Calculated properties

crystal  space group  case  functional  remark  result  lab value
TiVO4(001) slab  Pmma  9.4 Å film  r2SCAN meta-GGA  -  surface energy per unit area 1.58 J/m2  -
HfV6Sn6  P6/mmm  -  PET-MAD-S 1.6 (machine-learned potential)  -  V/N 18.0 Å3/atom  -
Pt3S3Te2Se  Cm  -  r²SCAN+D3(BJ)  -  volumetric mass density 8.726 g/cm^3; average nearest-neighbor distance 2.468 Å; length of lattice vector a 12.42 Å; cell length b 3.735 Å; cell length c 8.446 Å; β (conventional cell) 99.43 degrees  -
HfZrNb2Sn2  I4mm  neutral Hf vacancy, 30-atom cell, from the pure elements  AM05  doubtful: it includes the strain energy of another functional's geometry  E_f 2.83 eV  -
CsTe2O6  Fd-3m  neutral native Te interstitial, 36-atom cell, from the pure elements  HSE06 hybrid DFT  doubtful: it includes the strain energy of another functional's geometry  E_f 2.38 eV  -
Mg2C3  C2/m  -  DFT-LDA  doubtful: it includes the strain energy of another functional's geometry  enthalpy of formation 0.19 eV atom⁻¹  Mg2C3 (Pnnm): formation enthalpy 80 kJ/mol, or 0.166 eV/atom (298 K)
Zn2ZrSn3O10  Cm  -  DFT (PBEsol)  doubtful  directional harmonic mean hole mass ⟨1/mh*⟩⁻¹ 1.617 m_0  -
cubic BaSnO3  Pm-3m  Sc at the Sn position, 1 in 8  r2SCAN meta-GGA  doubtful  total spin magnetic moment of the cell 0.335 μ_B; largest atomic spin magnetic moment 0.027 μ_B  -
Hf3S2Se2Te2  C2  -  HSE12s  -  calculated band-gap energy 0.80 eV  -
GaAl3P2As2(11-20) slab  P3m1  9.8 Å film  HSE06 hybrid DFT  -  surface energy per unit area 0.76 J/m2  -
V4AgGaC2(11-20) slab  P-6m2  4.3 Å film  WC  -  average DOS within approximately ±0.2 eV of the Fermi level 0.571 states/eV per atom  -
α′-Ag3In  Pm-3m  (311) surface, 7.5 Å film  rMS-RPBEl  doubtful: it includes the strain energy of another functional's geometry  surface energy per unit area 0.82 J/m2  -
MnGa2O4  C2/m  (010) surface, 6.0 Å film  HISS  not the ground state  calculated band-gap energy 3.47 eV  -
orthorhombic CaZrO3  Pnma  -  r2SCAN meta-GGA  -  directional harmonic mean hole mass ⟨1/mh*⟩⁻¹ 0.900 m_0; median energy of optical transitions 8.759 eV  -
Ba2VO4  I4/mmm  (001) surface, 13.3 Å film  vdW-DF-cx  -  magnetic moment per atom 0.10 Bohr magnetons per atom  -
Pd2Au  C2/c  (001) surface, 9.2 Å film  DFT-LDA  -  WF 5.80 eV  -
RuAl2  Fddd  Be at the Al position, 1 in 32  HSE06 hybrid DFT  -  energy of substitution 1.17 eV  -
VNbMo2O10  P4mm  neutral Mo vacancy, 28-atom cell  r2SCAN meta-GGA  doubtful  average DOS within approximately ±0.4 eV of the Fermi level 0.131 states/eV per atom; spin polarization around the Fermi energy -94.34 %; total spin magnetic moment of the cell 2 μ_B  -
Mn5Si3-type Zr5Si3  P63/mcm  Ca substituting for Zr (8-fold site), 5% Ca  r²SCAN+SOC  -  average DOS within approximately ±0.4 eV of the Fermi level 0.509 states/eV per atom  -
In5Al3P7As  R3m  Si at the P position (site 6 of 7), 1 in 28  r2SCAN meta-GGA  -  length of lattice vector a 4.072 Å; cell length c 80.45 Å; average of the 4 shortest interatomic distances from the doping site 2.537 Å; lattice volume change on a per-atom basis 0.183 %  -
MoPd2  I4/mmm  neutral Mo vacancy, 27-atom cell  HSE06 hybrid DFT  -  average DOS within approximately ±0.4 eV of the Fermi level 0.585 states/eV per atom  -
Cs2BaSn2Te4  C2/m  neutral H interstitial, 27-atom cell, from the pure elements  DFT (PBEsol)  -  E_f 1.00 eV  -
Al5P3As2(010) slab  Cm  3.9 Å film  HISS  -  calculated smallest valence-to-conduction band gap at the same k-point 3.313 eV  -
ZrTiTe3  P2_1/m  -  r2SCAN meta-GGA  -  length of lattice vector a 7.190 Å; cell length b 3.965 Å; cell length c 9.910 Å; volumetric mass density 6.344 g/cm^3; average nearest-neighbor distance 2.809 Å; β (conventional cell) 104.7 degrees  -